DFT results

1. Li4SrSe2I2 in P4/mmm, Te substituting for I (4-fold site), 1 in 8: PBE+D3(BJ) total magnetic moment per cell 1 μ_B, largest local magnetic moment (spin contribution) 0.686 μ_B